Computed values

an extra P atom in amorphous Ti35Al15N50, relaxed from the largest voids, mean over sites | r²SCAN (remark: a learned potential made the glass) | QTAIM charge of P at the equilibrium position -1.16 e | atoms-in-molecules (AIM) volume of P at its stable site 23.3 Å3 | magnetic moment of P at its equilibrium site 0 μ_B | nearest-neighbour distance from P at its equilibrium position 2.06 Å
molybdenite (MoS₂) (P6₃/mmc, #194), C_S–P_S complex, 2H polytype, at the measured lattice, charge -1, atom: P with 1 C at 2.10 Å and 3 Mo at 2.43 Å, part of the defect | r²SCAN | net Bader charge on P in the ground state -0.18 e
Ge, P_Ge–Sb_Ge complex, at the measured lattice, charge 0, atom: P with 3 Ge at 2.34 to 2.35 Å, part of the defect | r²SCAN | net Bader charge on P in the ground state -0.60 e
4H-SiC (P6₃mc, #186), Al_Si–P_C complex, 4H polytype, charge 0, on the C site with 4 Si at 1.89 Å and the Si site with 4 C at 1.88 to 1.89 Å, atom: P with 3 Si at 2.13 Å and 1 Al at 2.23 Å, part of the defect | r²SCAN | net Bader charge on P in the ground state -2.05 e
ZrN (Fm3̄m, #225), Pᵢ defect, most stable, P replaces an N atom and kicks it out, 1 N around P, host N displaced off lattice sites | r²SCAN | P Bader charge -0.80 e | Bader atomic volume of phosphorus 15.5 Å3